We ran PBEsol on Fe1 Ga5 U1 (space group P4/mmm, #123) (ε_[110] = +2%, uniaxial) and found that its cell parameter a is 4.234 Å, its length of lattice vector c is 6.554 Å, its mass per unit volume is 9.083 g/cm^3, its mean distance to the closest neighbouring atom is 2.595 Å, its shortest center-to-vertex distance in the Fe coordination polyhedron is 2.463 Å and its longest Fe–neighbour distance in the first coordination sphere is 2.463 Å. Experimentally, unstrained Fe1 Ga5 U1 (HoGa5Co type, P4/mmm) has a = 4.261, c = 6.734 Å.
When Cr1 Se2 Te4 W2 (space group P3m1, #156) (FM) is calculated with rev-vdW-DF2, the cell volume per atom is 24.5 Å^3/atom.